formula, symmetry, functional, remark, alloy formation energy referenced to the Fm-3m phases of thorium and sodium [meV per atom]
NaTh, Cmmm, PBEsol, doubtful: the cell and its end members may not have kept one structure, 380.7